Calculated properties

- originally adsorbate-free amorphous InGaZnO4 following oxygen-to-chlorine exchange (6.0 O removed per nm², 2 Cl added per O removed), removal of one surface atom as InCl3(g), 1.16 nm² cell: RPBE//r2SCAN+rVV10 (remark: not checked against measurements; a rebuilt layer, which a real surface needn't reach; an upper bound; one patch of a glass that a learned potential made) removal energy (at the easiest site found, with any ligands taken from the surface) -0.27 eV